Calculated properties

Formula; Symmetry; Functional; Result
niobium diselenide (NbSe2); P63/mmc, #194; r2SCAN+rVV10; "energy per unit area required to peel a layer from the bulk 22.6 meV/Å²; energy cost per atom of exfoliating a layer 79 meV atom⁻¹; ionisation energy I of the free-standing layer 5.60 eV; monolayer electron affinity χ 5.52 eV"
C16H20CuMo6N6O22; P-1, #2; r2SCAN+rVV10; "energy per unit area required to peel a layer from the bulk 37.2 meV/Å²; energy cost per atom of exfoliating a layer 41 meV atom⁻¹; rigid-layer exfoliation energy 44.8 meV/Å²; ionisation energy I of the free-standing layer 4.37 eV"
molybdenum disulfide (MoS2); P63/mmc, #194; r2SCAN+rVV10; "energy per unit area required to peel a layer from the bulk 22.5 meV/Å²; energy cost per atom of exfoliating a layer 66 meV atom⁻¹; ionisation energy I of the free-standing layer 6.16 eV; monolayer electron affinity χ 4.40 eV"
ZnMn3O7·3H2O; R-3; r2SCAN+U+rVV10; "energy per unit area required to peel a layer from the bulk 52.3 meV/Å²; energy cost per atom of exfoliating a layer 64 meV atom⁻¹; rigid-layer exfoliation energy 89.9 meV/Å²; ionisation energy I of the free-standing layer 6.05 eV"
CaVBr4; C2/m, #12; r2SCAN+U+rVV10; "energy per unit area required to peel a layer from the bulk 11.4 meV/Å²; energy cost per atom of exfoliating a layer 53 meV atom⁻¹; exfoliation energy E_exf referenced to a more stable stacking sequence 11.7 meV/Å²; ionisation energy I of the free-standing layer 6.13 eV"
NiCoSe2; P-4m2, #115; r2SCAN+rVV10; "energy per unit area required to peel a layer from the bulk 28.5 meV/Å²; energy cost per atom of exfoliating a layer 97 meV atom⁻¹; density of states D(EF) of the free-standing layer 0.37 per eV per atom; work function of the layer 4.71 eV; net magnetic moment of the monolayer 0.10 μB per formula unit"
CaLaCu; I4mm, #107; r2SCAN+rVV10; "energy per unit area required to peel a layer from the bulk 79.4 meV/Å²; energy cost per atom of exfoliating a layer 340 meV atom⁻¹; density of states D(EF) of the free-standing layer 0.71 per eV per atom; work function difference ΔΦ between the two faces of the monolayer 0.10 eV; layer thickness d (between outermost atomic centres) 3.40 angstrom"
ordered InBr0.5Cl0.5; Amm2, #38; r2SCAN+rVV10; "energy per unit area required to peel a layer from the bulk 22.2 meV/Å²; energy cost per atom of exfoliating a layer 109 meV atom⁻¹; work function difference ΔΦ between the two faces of the monolayer 0.09 eV; layer thickness d (between outermost atomic centres) 3.59 angstrom"
C10H14Cu2I2N4Se2; P21/c, #14; r2SCAN+rVV10; "energy per unit area required to peel a layer from the bulk 21.1 meV/Å²; energy cost per atom of exfoliating a layer 26 meV atom⁻¹; ionisation energy I of the free-standing layer 3.08 eV"
Y8C3N; R-3m, #166; r2SCAN+rVV10; "energy per unit area required to peel a layer from the bulk 119.6 meV/Å²; energy cost per atom of exfoliating a layer 441 meV atom⁻¹; density of states D(EF) of the free-standing layer 0.69 per eV per atom; work function of the layer 3.82 eV; net magnetic moment of the monolayer 2.36 μB per formula unit"
Al2Te5; Cmc21, #36; r2SCAN+rVV10; "energy per unit area required to peel a layer from the bulk 16.5 meV/Å²; energy cost per atom of exfoliating a layer 79 meV atom⁻¹; ionisation energy I of the free-standing layer 5.16 eV"
BiRuO5; P1, #1; r2SCAN+rVV10; "energy per unit area required to peel a layer from the bulk 16.5 meV/Å²; energy cost per atom of exfoliating a layer 35 meV atom⁻¹; ionisation energy I of the free-standing layer 6.95 eV"
TaSeS; R3m; r2SCAN+rVV10; "energy per unit area required to peel a layer from the bulk 22.1 meV/Å²; energy cost per atom of exfoliating a layer 73 meV atom⁻¹; exfoliation energy E_exf referenced to a more stable stacking sequence 22.9 meV/Å²; density of states D(EF) of the free-standing layer 0.52 per eV per atom; work function difference ΔΦ between the two faces of the monolayer 0.22 eV"
gallium(II) sulfide (GaS); R3m, #160; r2SCAN+rVV10; "energy per unit area required to peel a layer from the bulk 15.4 meV/Å²; energy cost per atom of exfoliating a layer 43 meV atom⁻¹; ionisation energy I of the free-standing layer 6.49 eV; monolayer electron affinity χ 3.69 eV"
BaSn2Sb2; R-3m; r2SCAN+rVV10; "energy per unit area required to peel a layer from the bulk 12.8 meV/Å²; energy cost per atom of exfoliating a layer 45 meV atom⁻¹; exfoliation energy E_exf referenced to a more stable stacking sequence 41.9 meV/Å²"
GeSiSe3; C2/m, #12; r2SCAN+rVV10; "energy per unit area required to peel a layer from the bulk 19.0 meV/Å²; energy cost per atom of exfoliating a layer 82 meV atom⁻¹; work function difference ΔΦ between the two faces of the monolayer 0.22 eV; layer thickness d (between outermost atomic centres) 3.43 angstrom; interlayer d-spacing of the bulk 5.82 angstrom"
OsO2Br2; I4/mmm, #139; r2SCAN+rVV10; "energy per unit area required to peel a layer from the bulk 19.3 meV/Å²; energy cost per atom of exfoliating a layer 53 meV atom⁻¹; density of states D(EF) of the free-standing layer 0.75 per eV per atom; work function of the layer 6.48 eV; layer thickness d (between outermost atomic centres) 4.98 angstrom"
SnSiO3; R-3; r2SCAN+rVV10; "energy per unit area required to peel a layer from the bulk 16.8 meV/Å²; energy cost per atom of exfoliating a layer 32 meV atom⁻¹; ionisation energy I of the free-standing layer 6.00 eV"
Ga2SnI6; R3, #146; r2SCAN+rVV10; "energy per unit area required to peel a layer from the bulk 11.6 meV/Å²; energy cost per atom of exfoliating a layer 60 meV atom⁻¹; ionisation energy I of the free-standing layer 6.16 eV"
CeHBr2; R3m, #160; r2SCAN+rVV10; "energy per unit area required to peel a layer from the bulk 13.0 meV/Å²; energy cost per atom of exfoliating a layer 46 meV atom⁻¹; ionisation energy I of the free-standing layer 5.21 eV; monolayer electron affinity χ 4.25 eV; layer thickness d (between outermost atomic centres) 3.89 angstrom"
AgNbS3; P-1, #2; r2SCAN+rVV10; "energy per unit area required to peel a layer from the bulk 25.6 meV/Å²; energy cost per atom of exfoliating a layer 58 meV atom⁻¹; ionisation energy I of the free-standing layer 5.91 eV; monolayer electron affinity χ 5.68 eV"
IrSF; R3m; r2SCAN+rVV10; "energy per unit area required to peel a layer from the bulk 23.6 meV/Å²; energy cost per atom of exfoliating a layer 76 meV atom⁻¹; exfoliation energy E_exf referenced to a more stable stacking sequence 26.3 meV/Å²; work function difference ΔΦ between the two faces of the monolayer 0.93 eV"
LiTcO2F4; P-421m, #113; r2SCAN+rVV10; "energy per unit area required to peel a layer from the bulk 18.7 meV/Å²; energy cost per atom of exfoliating a layer 25 meV atom⁻¹; ionisation energy I of the free-standing layer 9.23 eV; monolayer electron affinity χ 6.27 eV"
RhS2Br12; R-3m, #166; r2SCAN+rVV10; "energy per unit area required to peel a layer from the bulk 10.4 meV/Å²; energy cost per atom of exfoliating a layer 75 meV atom⁻¹; density of states D(EF) of the free-standing layer 0.65 per eV per atom; work function of the layer 6.69 eV"